| Compound | Space group | Case | Method | Remark | Result |
|---|---|---|---|---|---|
| (001)-oriented In2Zn3O6 surface | P21/m, #11 | outermost layer 3 O, subsurface 3 Zn, from the bulk band edges | r²SCAN | - | electron affinity 5.19 eV |
| monoclinic Ga2O3 | - | lithium–lithium complex (LiGa–LiGa) | HSE06 | Li_Ga–Li_Ga(-4) may not be converged | net spin moment (charge -4) 0 μB |
| (100)-oriented ZnPd3Sr3 surface | Cmcm, #63 | outermost layer ZnPd3Sr3, subsurface ZnPd3Sr3 | r²SCAN | - | tensile surface stress averaged over directions 0.9 N/m |
| β-NaFeO2-type ZnGeN2 | - | substitutional oxygen impurity at the nitrogen site (ON), Wyckoff position 4a at (0.1, 0.14, 0.39), chemical potentials set by the host's decomposition phases | r²SCAN with HSE06 band edges | - | formation energy with Fermi level in mid gap 0.18 eV |
| zircon-type HfSiO4 | - | aluminum–titanium complex (AlSi–TiHf) | HSE06 | - | transition level above valence band (-1/-2) 4.33 eV; transition level below conduction band (-1/-2) 2.91 eV; transition level above valence band (-2/-3) 6.77 eV; transition level below conduction band (-2/-3) 0.47 eV |
| (130)-oriented AlYSi surface | Cmcm, #63 | outermost layer Si, subsurface Y | r²SCAN | - | tensile surface stress averaged over directions 1.6 N/m |
| low quartz (SiO2) | - | boron–fluorine complex (B_Si–F_i) | PBE0 | B_Si–F_i(-2) is lower with its parts further apart; B_Si–F_i can rearrange into a lower defect | transition level above valence band (-1/-2) 4.56 eV |
| V3Ca2O8 | C2/m, #12 | - | r²SCAN+U | - | nearest neighbours (V–O) 1.83 Å; nearest neighbours (Ca–O) 2.30 Å |
| SrCaN | P3m1 | - | r²SCAN+rVV10 | - | layer thickness between outermost nuclei 2.62 Å; layer strain when freed 0.4 %; layer spacing in the crystal 6.70 Å; shortest contact between layers 4.61 Å |
| TiCu2Te3 | C2/m, #12 | titanium antisite on the copper site (TiCu), Wyckoff site 4i, x = 0.05, y = 0, z = 0.15 | r²SCAN with HSE06 band edges | - | transition level above valence band (+1/0) 0.30 eV; transition level below conduction band (+1/0) 0.10 eV |
| laitakarite (Bi4Se3) | R-3m, #166 | dilute Sn impurity | r²SCAN+rVV10 | it replaces Bi; with a chemical potential of 0.0 eV for the replaced atom | heat of solution from its element -0.11 eV |
| T2-MgAl2C2 | P-3m1 | interstitial Al, in the growth that favours it most | r²SCAN with HSE06 band edges | further charges may be stable | formation energy with Fermi level at valence band top (charge +3) 1.78 eV; formation energy with Fermi level at valence band top (charge +2) 3.06 eV; formation energy with Fermi level at valence band top (charge +1) 5.03 eV; formation energy with Fermi level at valence band top (charge 0) 7.51 eV |